DFT results

[MACE-MPA-0 (machine-learned potential)] SnGe5SSe5 (Pm), P substituting for Se (site 5 of 5), 1 in 10: substitution energy = 0.8 eV
[r2SCAN] BaCu2P4 (Fddd), As substituting for P, 1 in 24: substitution energy = 0.3 eV
[HSE06] ordered Cd0.75Zn0.25S0.75Se0.25 (Amm2), In_Cd defect (next to 2 S and 2 Se), 1 in 12: substitution energy = 1.1 eV
[SCAN+rVV10] Mg2Cu3Ge (P6_3/mmc), Li_Mg defect, 1 in 12 (remark: doubtful: it includes the strain energy of another functional's geometry): substitution energy = 0.0 eV
[PBEsol] Cr23C6 (Fm-3m), S_C defect, 1 in 6: substitution energy = 0.2 eV
[HSE06] HfWTi2O8 (P-4m2), Nb substituting for W, 1 in 4 (remark: doubtful): substitution energy = -3.7 eV
[PBEsol+D3(BJ)] copper germanium sulfide (Cu2GeS3) (Cmc2_1), Sn_Ge defect, 1 in 6 (remark: doubtful: it includes the strain energy of another functional's geometry): substitution energy = 0.1 eV
[PBEsol] AgAl5 (P3m1), Ge_Al defect (site 6 of 10), 1 in 40: substitution energy = 0.3 eV
[r2SCAN+rVV10] Fr2NaAsBr6 (Fm-3m), P substituting for As, 1 in 4: substitution energy = 0.9 eV
[SCAN] ordered Ga0.75Al0.25As0.75Sb0.25 (R3m), Se_As defect (site 2 of 3), 1 in 12 (remark: doubtful: it includes the strain energy of another functional's geometry): substitution energy = 0.3 eV
[HSE06] pentatantalum trisilicide (Ta5Si3) (Fmmm), Pt_Ta defect (site 1 of 3), 1 in 20: substitution energy = 0.8 eV
[r2SCAN] Fe13Ga3 (Amm2), Cd_Ga defect (next to 12 Fe and 2 Ga), 1 in 6: substitution energy = 1.6 eV
[PET-MAD-S 1.6 (machine-learned potential)] ordered SrPd2In1.5Ga0.5 (P-4m2), K_Sr defect, 1 in 8: substitution energy = 1.6 eV
[PBEsol] BaIrRhB2 (I-4m2), S_B defect, 1 in 10: substitution energy = -0.7 eV
[r2SCAN] pyrochlore gadolinium titanate, vanadium-on-Ti substitution, 1 in 8: substitution energy = 2.3 eV
[r2SCAN] ScTiNi (P-62m), Nb substituting for Sc, 1 in 9: substitution energy = 1.0 eV